cubic lithium zinc cadmium chloride (Li4ZnCdCl8) (space group F-43m); DFT (PBEsol); bulk modulus: 35 GPa
W4Re3 (space group I4mm); PET-OMat-S (machine-learned potential); bulk modulus: 302 GPa